crystal	symmetry	system	method	remark	isotropic ²⁹Si hyperfine coupling a [MHz]	axial ²⁹Si hyperfine coupling b (A∥ = a + 2b) [MHz]
diamond cubic Si	Fd-3m, no. 227	substitutional platinum atom, charge -1, spin 1/2, about C1 symmetry, nucleus: Si with 1 Pt at 2.32 Å and 3 Si at 2.34 to 2.40 Å, 2.32 Å from the atom with the most spin	PBEsol on HSE06 geometries	not the lowest state that a search found; the ground state is unsure; rough, as it's sensitive to the k-mesh; the isotropic part lacks core polarization	-25.0	-8.28